| formula | space group | system | method | remark | energy of substitution [eV] |
|---|---|---|---|---|---|
| chalcopyrite silver gallium disulfide | - | sodium atom occupying a gallium lattice site, 1/10 substitution | r²SCAN+SOC | - | 2.0 |
| N3TiVZr | P3m1, no. 156 | hafnium atom occupying a zirconium lattice site, 1/4 substitution | MACE-MPA-0 (machine-learned potential) | doubtful: the cells may differ in a second way, such as a distortion that only some of them made, so their differences needn't come from the stated change | -0.4 |
| HgZn7S7Te | Pm | Ag substituting for Zn (site 7 of 7), 1 in 14 | r²SCAN | - | 1.7 |
| Ag2HgSSnTe3 | Cm, no. 8 | germanium atom occupying a tin lattice site, 1/4 substitution | r²SCAN | - | 0.4 |
| Ti5Si3 | P63/mcm | Al substituting for Si, 1 in 18 | GGA-PBEsol | - | 1.6 |
| InPd6Zr | P4/mmm, no. 123 | niobium atom occupying a zirconium lattice site, 1/4 substitution | GGA-PBEsol | - | 1.3 |
| HgSnAs2 | I-42d | Sb substituting for Sn, 1 in 8 | GGA-PBEsol | - | 0.8 |
| ordered Mg0.5Cd0.5S0.75Se0.25 | P3m1, no. 156 | chlorine atom occupying a sulfur lattice site (site 2 of 3), 1/12 substitution | PET-OMat-S (machine-learned potential) | - | 0.2 |
| Mg3Nb2O8 | C2/m, no. 12 | fluorine atom occupying an oxygen lattice site (next to 1 Nb), 1/16 substitution | GGA-PBEsol | - | 1.2 |
| CN5Ta5W | Pm, no. 6 | sulfur atom occupying a nitrogen lattice site (site 1 of 5), 1/10 substitution | HSE | - | 3.1 |
| RaBiO2I | Cmcm | Se substituting for I, 1 in 8 | HSE | - | 2.1 |
| A15 PdV3 | - | iridium atom occupying a vanadium lattice site, 1/24 substitution | r²SCAN+SOC | doubtful: it includes the strain energy of another functional's geometry | -0.9 |
| YB6 | Pm-3m | P substituting for B, 1 in 48 | vdW-DF3-opt2 | doubtful: it includes the strain energy of another functional's geometry | 3.4 |
| MgRh2 | Fd-3m, no. 227 | indium atom occupying a magnesium lattice site, 1/8 substitution | r²SCAN | - | 0.3 |
| Ga6Pu | P4/nbm, no. 125 | cadmium atom occupying a gallium lattice site (5-fold site), 1/24 substitution | GGA-PBEsol | not the ground state | 0.8 |
| Mg2O6ScTa | R3, no. 146 | zirconium atom occupying a scandium lattice site, 1/4 substitution | r²SCAN+rVV10 | doubtful: it includes the strain energy of another functional's geometry | 2.0 |
| Ag3Al2Au3 | P-62m, no. 189 | copper atom occupying a gold lattice site, 1/9 substitution | PET-OMAD-S (machine-learned potential) | - | 0.4 |
| HfSe | I41md | I substituting for Se, 1 in 18 | SCAN+rVV10 | doubtful: it includes the strain energy of another functional's geometry | 3.2 |
| wurtz-stannite CdCu2Se4Si | - | oxygen atom occupying a selenium lattice site (site 2 of 3), 1/16 substitution | GGA-PBEsol | - | -1.4 |
| TiNi2Si6 | P-3m1 | Hf substituting for Ti, 1 in 4 | GGA-PBEsol | - | 0.1 |
| CoGeNi3Si3 | R3, no. 146 | tin atom occupying a germanium lattice site, 1/4 substitution | TM | doubtful: it includes the strain energy of another functional's geometry | 1.0 |
| CGe2Si13 | Cm, no. 8 | tin atom occupying a silicon lattice site (site 13 of 13), 1/39 substitution | GGA-PBEsol | - | 0.5 |
| YScN2 | P2/m | C substituting for N (site 2 of 4), 1 in 12 | GGA-PBEsol | - | 3.9 |
| CuLa4Zn | P4/mmm, no. 123 | cadmium atom occupying a copper lattice site, 1/4 substitution | r²SCAN | - | -0.3 |